Calculations on CaMg$_{2}$Ag$_{4}$ (I4/mmm) with PBEsol yield an electron-phonon resistivity at 300 K of 7.8 μΩ-cm.

Calculations on VSi (P2$_{1}$3) (on the lattice of WSi) with r²SCAN yield an electron-phonon resistivity at 300 K of 38.8 μΩ-cm.

Calculations on PtIn$_{2}$ (I4/mcm) with PBEsol yield an electron-phonon resistivity at 300 K of 11.9 μΩ-cm.

With r²SCAN, we obtain for TiRh$_{2}$Ga (I4/mmm) an electron-phonon resistivity at 300 K of 28.3 μΩ-cm.

With r²SCAN, we obtain for Cd2AuZn3 (R-3m) an electron-phonon resistivity at 300 K of 17.8 μΩ-cm.

With PBEsol, we obtain for Ti$_{4}$AlSnC$_{2}$ (P$\bar{6}$m2) an electron-phonon resistivity at 300 K of 14.7 μΩ-cm.

Calculations on Mo$_{2}$VC$_{2}$ (R$\bar{3}$m) (on the lattice of Ta2VC2) with PBEsol yield an electron-phonon resistivity at 300 K of 43.6 μΩ-cm.

Calculations on InNiSn (F$\bar{4}$3m) with PBEsol yield an electron-phonon resistivity at 300 K of 6.3 μΩ-cm.